LAK on r²SCAN geometries gives a Ga atom (bonded to 5 O; to 4 O without the defect; 2.44 Å from the defect) at interstitial H (charge -1; as a hydroxyl; nearest metals Ga at 2.4 Å, Ga at 2.6 Å, Zn at 2.7 Å, Ga at 3.0 Å and Ga at 3.2 Å) in amorphous gallium zinc oxide with an atomic Ga:Zn ratio of 5:1 (remark: such values missed their lab check; a learned potential made the glass; metals trap two of the electrons; includes a lasting rearrangement of the glass) a quadrupole coupling C_Q of ⁷¹Ga of 10.1 MHz. r²SCAN predicts that a Ga atom (bonded to 4 O and 1 H; to 5 O without the defect; 1.95 Å from the defect) at an O vacancy holding one H (charge +1; as H on metal; the missing O was bonded to 3 Ga; nearest metals Ga at 1.7 Å, Ga at 2.1 Å, Ga at 3.0 Å, Ga at 3.0 Å and Zn at 3.1 Å) in amorphous gallium zinc oxide with an atomic Ga:Zn ratio of 2:1 (remark: such values missed their lab check; a learned potential made the glass) has a quadrupole coupling C_Q of ⁷¹Ga of 30.4 MHz and a field-gradient asymmetry η of 0.70. r²SCAN gives a Ga atom (bonded to 4 O at 1.80 to 1.87 Å) in amorphous indium gallium oxide with an atomic In:Ga ratio of 1:5 (defect-free quenched configuration #5) (remark: such values missed their lab check; a learned potential made the glass) a quadrupole coupling C_Q of ⁷¹Ga of -12.5 MHz and a field-gradient asymmetry η of 0.87.